DFT results

| compound | case | functional | remark | result |
|---|---|---|---|---|
| Co-on-Si substitutional defect at a C11b MoSi$_2$ (112)/[1-10] symmetric tilt boundary | solute coverage of 1.22 nm⁻² | PBEsol + Landauer transport | the same calculation in r2SCAN missed its lab check on pure metals' clean boundaries; what a magnetic solute adds depends strongly on the functional; the functionals differ on the solute's moment; may not be converged; sensitive to the cell, as the crystal has few channels | impurity-induced excess boundary resistance (resistance × area) 21.3 fΩ m²; area-normalized resistance 35.0 fΩ m²; average electron reflection coefficient 83.5 %; area-normalised Landauer conductance, G/A 0.02383 ×10¹⁵ S/m² |
| sapphire (alumina) | substitutional fluorine impurity at the oxygen site, q = -1, F relaxed into a vacancy–F_i-like complex, phonon–electron scattering omitted, n$_{def}$ = 1 × 10^20 cm^-3, directional avg. | PBEsol (partly with r2SCAN force constants) + T-matrix and Boltzmann transport | the same calculation in r2SCAN missed its lab check on dopants that give free carriers | lattice thermal conductivity at 300 K with defect scattering from the mass difference only 36.4 W/(m K) |
| 4H-silicon carbide | defect pair of a substitutional magnesium impurity at the silicon site and a carbon monovacancy, 4H polytype, charge +1, spin 1/2, on the hexagonal site of Si and the quasi-cubic site of C, about C1 symmetry, nucleus: Si with 4 C at 1.85 to 1.89 Å, 1.85 Å from the atom with the most spin, mean of 2 alike | PBEsol on HSE06 geometries | - | Voronoi atomic spin population ρ 0.010 electrons |
| a-SiO$_2$ (1.4 free OH nm⁻²) | etch step (*O)2SiF2 + HF(g) + HF(g) → (*O)SiF3 + *OH + HF(g) (HF breaking the Si-O back bond, with a second HF as the proton's relay; once the site has reacted with 1 HF), reacting Si: initial d(Si-F) = 1.58, 1.58 Å, d(Si-O) = 1.59, 1.60 Å, 1.60 Å bond broken, 1.45 nm² supercell | r2SCAN+rVV10 | not checked against measurements; a lower adsorbed state, with the proton already passed, may exist; one patch of a glass that a learned potential made; one site of one small amorphous model; the surface is metastable, as it has a lower form | E$_{coads}$ (both molecules before reaction, negative when bound) -0.96 eV |
| c-indium oxide | substitutional nickel impurity at the indium site, charge -1, spin 1, on the In site with 6 O at a mean 2.18 Å, about S6 symmetry, nucleus: In with 6 O at 2.11 to 2.25 Å, 3.81 Å from the atom with the most spin, mean of 6 alike | HSE06 | - | ¹¹⁵In nuclear quadrupole coupling constant 136 MHz; nuclear quadrupole coupling asymmetry η 0.67; Voronoi atomic spin population ρ 0.002 electrons; p contribution to the site's PAW-sphere spin magnetisation 0.001 electrons |
| gas-phase reaction SiF3CH3 → CH3 + SiF3 | - | CCSD(T)//PBE0-D3(BJ) | - | Δ$_r$H(298 K) 426.6 kJ mol⁻¹ |
| Ga-Zn-O in the amorphous phase (Ga:Zn at. ratio 1:5) | Zn atom (neighbours O at 1.88, 1.88 and 1.99 Å; nearest metal Zn at 2.76 Å; 2.18 Å from the defect) at an O vacancy (charge +1; the missing O was bonded to 1 Ga and 3 Zn; nearest metals Ga at 1.7 Å, Zn at 1.9 Å, Zn at 2.2 Å, Zn at 2.7 Å and Zn at 3.3 Å) | HSE06 on r2SCAN geometries | not checked against measurements; a learned potential made the glass; the structure isn't a minimum in HSE06; the isotropic part lacks core polarization; this form is never the stable one in HSE06 | zinc-67 isotropic hyperfine constant 11.9 MHz; principal value of A(⁶⁷Zn) with the smallest magnitude 8.0 MHz; principal ⁶⁷Zn hyperfine coupling constant of intermediate magnitude 11.1 MHz; largest-magnitude principal value of the ⁶⁷Zn hyperfine tensor 16.6 MHz |
| V_Si near the SiO$_2$/Si(110) interface | 1.0 Å on the Si side of interface 1, site with 1 O and 3 Si bonded neighbours | HISS | one site in one model; includes a wider rearrangement of the stack; not converged with the cell's size; the same calculation in HSE06 missed its lab check | U_eff (q = +1) 0.46 eV |
| HfSi(210) surface step from Si$_2$H$_6$* + I* to SiH$_3$SiH$_2$* + HI* (reaction on the Si-terminated slab, bulk cell b < c < a) | - | harmonic transition-state theory on RPBE//rev-vdW-DF2 | - | log10(k$_f$/s⁻¹) at 200 °C, per site at unit coverages -1.2; log10(k$_f$/s⁻¹) at 300 °C, per site at unit coverages 1.5; log10(k$_f$/s⁻¹) at 400 °C, per site at unit coverages 3.3; log₁₀(k_−1/s⁻¹), reverse step, per site with θ = 1 for each reacting adsorbate, T = 300 °C 8.7 |
| Cr migration along the Σ5 (310)[001] symmetric tilt grain boundary in fcc Au | - | r2SCAN | this method missed its lab check; may depend on the cell's width; metastable, as the host can rebuild around the defect | Cr interstitial/interstitialcy migration energy, [001] direction 0.46 eV; Cr interstitial/interstitialcy migration energy, [1-30] direction 0.53 eV |
| gas-phase dissociative electron attachment e⁻ + O2 → O⁻ + O | parent molecule: oxygen | B2GP-PLYP-D3(BJ)//ωB97X-D3(BJ) | not checked against measurements | thermochemical threshold at 0 K 3.67 eV |
| a shorted capacitor of wurtzite Al0.67Sc0.33N (0001) between Ti-ended TiN(111) electrodes | 8 cation planes thick, ordered alloy with zigzag chains of the rarer cation, rock-salt TiN strained to fit the film, abrupt single-domain model, with 1/3 N removed for each outermost cation at its top interface, at the bottom electrode | r2SCAN+rVV10 | this method missed its lab check; the electrode is strained by up to 5.6%; includes any change in the interface's bonding | electron barrier change ΔΦ$_n$ upon polarization switching (away from the electrode minus toward it) -1.20 eV; thick-film-scaled change in the interfacial barrier E$_C$ − E$_F$ on ferroelectric switching (P away from minus toward the electrode) -1.14 eV; effective screening length of the metal–ferroelectric interface -0.047 Å |
| molecule of O$_2$ occupying an interstice in an amorphous oxide of In and Ga in the atomic ratio 1:2 | void-adjacent site average | DD-PBE0 | a learned potential made the glass; not checked against measurements, and a related check on crystals missed | E$_{CBM}$ - E(0/−2) 1.23 eV; E$_{CBM}$ - E(0/−1) 1.39 eV; E$_{CBM}$ - E(−1/−2) 1.07 eV |
| Si$_3$H$_8$* decomposition to SiH$_3$SiHSiH$_3$* + H* on the Si termination of C49-TiSi$_2$(021) in the a < c < b cell setting | - | harmonic transition-state theory on rev-vdW-DF2 | this method missed its lab check on barriers; an adsorbate has partly split; further bonds break past the saddle | log10 k$_f$(200 °C) in s⁻¹ 12.2; log10 k$_f$(300 °C) in s⁻¹ 12.2; log10 k$_f$(400 °C) in s⁻¹ 12.2 |
| interstitial B at the coincidence interface of C54 TiSi2(001) with Si-terminated 3C-SiC(111) | one solute atom per 0.59 nm², matched at 3:7 surface cells, rotated by 10.7°, SiC strained by 1.6% and 1%, with a the shortest axis and c the longest | RPBE | the same calculation in r2SCAN missed its lab check; an idealized interface, with no sites tried inside the SiC; a lower, rearranged form isn't counted | effect of solute on work of separation, per solute atom, Rice-Wang (positive = cohesion-enhancing, negative = embrittling), TiSi$_2$-side fracture surface carrying the solute -0.33 eV |
| amorphous 10:1:1 indium-gallium-zinc oxide | In atom (with a share of the trapped electrons; neighbours O at 2.18, 2.22, 2.24, 2.30 and 2.63 Å; nearest metal In at 3.15 Å; 1.86 Å from the defect) at an O vacancy (charge 0; the missing O was bonded to 2 In and 1 Zn; nearest metals In at 1.7 Å, In at 1.9 Å, Zn at 2.1 Å, In at 3.4 Å and In at 3.5 Å) | HSE06 on r2SCAN geometries | such values missed their lab check, which had only other elements; a learned potential made the glass; it may ionize in a larger cell | ¹¹⁵In nuclear quadrupole coupling constant (C_Q) -110 MHz; asymmetry parameter of the nuclear quadrupole interaction 0.72 |